{"formula": "gas-phase dissociative electron attachment e⁻ + InH2(OMe) → InH2⁻ + OCH3", "xc": "B2GP-PLYP-D3(BJ)//ωB97X-D3(BJ)", "remark": "not checked against measurements", "thermochemical onset at 0 K [eV]": 2.05}
{"formula": "the gas-phase dissociative ionization e⁻ + SiMe2(NC4H8) → SiMe2⁺ + NC4H8 + 2 e⁻", "case": "ligand: pyrrolidino", "xc": "r2SCAN-D4//ωB97X-D3(BJ)", "remark": "not checked against measurements", "thermochemical onset at 0 K [eV]": 10.42}